First-principles data

When the (100) surface of LaRhSi3 in I4mm (8.5 Å film) is calculated with PBEsol, the surface energy is 1.35 J/m2.
When a BaBrCl(1 0 0) slab in #129 (film thickness 4.9 Å) is calculated with PBE, the average nearest-neighbor distance is 3.124 Å, the film thickness measured between the outermost atomic centers is 3.252 Å and the minimum interatomic distance is 3.071 Å.
When a Mo(0 0 1) slab (film thickness 6.3 Å) is calculated with PBE, the average DOS within approximately ±0.2 eV of the Fermi level is 1.318 states/eV per atom.
When AgCuAl2 in Imm2 is calculated with r²SCAN, the average DOS within approximately ±0.2 eV of the Fermi level is 0.230 states/eV per atom and the avg. Fermi velocity v_F is 9.330 10⁵ m/s.
We ran PBEsol on an As₂PdPtSr(1 1 0) slab in #129 (film thickness 6.6 Å) and found that its average nearest-neighbor distance is 2.604 Å, its film thickness measured between the outermost atomic centers is 4.803 Å and its minimum interatomic distance is 2.429 Å.
When a slab cut parallel to the (112̄0) plane of STi (thickness of about 8 Å, with substitution of the outermost S by Se) is calculated with PBE, the average DOS within approximately ±0.2 eV of the Fermi level is 0.686 states/eV per atom, the spin polarisation near the Fermi level is 28.31 % and the maximum site-projected spin moment is 0.906 Bohr magnetons.
When a BiHfPd(1 1 0) slab in #107 (film thickness 14.3 Å) is calculated with PET-OMat-S (machine-learned potential), the surface energy is 0.91 J/m2.
We ran LDA on B on the Si site (next to 2 Ge and 2 Si) in ordered Si₀.₅Ge₀.₅ in #119 (1-in-15 replacement) and found that its ΔE_sub is 0.84 eV.
We ran PBEsol on a neutral F vacancy in RhF3 in R-3c (32-atom cell) and found that its average nearest-neighbor outward relaxation at the defect site is -0.086 Å and its max. displacement of host atoms is 0.126 Å.
We ran PBE on the (110) surface of rock-salt PbSe in Fm-3m (8.8 Å film) and found that its VBM depth below vacuum is 4.71 eV.
When a (10-10) film of CdTe (about 12 Å thick, with S for the outermost Te) is calculated with PBEsol, the calculated E_g (direct) is 1.022 eV.
We ran PBEsol on O₈SiTi₃ in #71 (remark: doubtful: the cell and its end members may not have kept one structure) and found that its ΔE_mix vs. P42/mnm TiO₂ and P42/mnm SiO₂ is 40.99 meV atom⁻¹.
When the (110) surface of vacancy-ordered double perovskite Cs2SnCl6 in Fm-3m (3.7 Å film) is calculated with PET-MAD-S 1.6 (machine-learned potential), the surface energy is 0.14 J/m2.
We ran r²SCAN+rVV10 on Ta5Sb2As2 in C2/m and found that its average DOS within approximately ±0.4 eV of the Fermi level is 0.343 states/eV per atom.
When N on the C site (next to 4 V and 2 Zr) in C₂VZr in #123 (1-in-16 replacement) is calculated with LDA, the a is 3.170 Å, the unit cell dimension c is 4.334 Å, the average distance from the dopant site to its 6 nearest neighbors is 2.309 Å and the relative change in volume per atom is 2.638 %.
When IrPt2NiSi4 in Pm is calculated with PET-OMat-S (machine-learned potential), the average volume per atom is 14.4 Å3/atom.